Q: What does r2SCAN give for a C–F defect pair (C(O)–F(i)) in α-quartz SiO2 [P3_221] (charge +1, C1 symmetry, local vibrational mode: the 2nd highest of 2, an asymmetric Si-C-Si stretch, in a phonon gap) (remark: its lab check passed, but had no case like this)?
A: The harmonic wavenumber ν̃ is 958 cm⁻¹ and the harmonic frequency with ¹³C substituted for ¹²C at the defect C atom is 929 cm⁻¹.

Task: estimate the HSE06 result for F on O's site next to interstitial H in HfO2 [Pca21] (in its lowest form at each charge) (remark: not checked against measurements).
Answer: ε(0/2-) − Ev 5.35 eV, pressure coefficient of ε(0/-2) − EV 13 meV/GPa and pressure coefficient of the depth of the (0/-2) charge transition level below the conduction band edge -5 meV/GPa

Task: estimate the LAK on r2SCAN geometries result for an O atom (bonded to 2 In and 1 Zn at 1.94 to 2.10 Å) in amorphous indium zinc oxide with an atomic In:Zn ratio of 1:2 (quenched, defect-free, sample ID 2) (remark: such values missed their lab check; a learned potential made the glass).
Answer: ¹⁷O quadrupole coupling C_Q (eQV_zz/h) -3.56 MHz

Q: What does rev-vdW-DF2//r2SCAN+rVV10 give for the reaction GeH3(g) + H* → GeH4(g) (abstraction by a radical) at a surface Ge atom on H-covered Ge(111) (1.25 nm² cell) (remark: not checked against measurements)?
A: The adsorption energy of the reactant before it reacts (negative values mean binding) is -0.16 eV, the E(separated products) − E(separated reactants) is -0.68 eV, the energy of reaction from isolated reactants to adsorbed products, before any product desorbs is -0.81 eV and the energy of desorption of the gaseous product is 0.14 eV.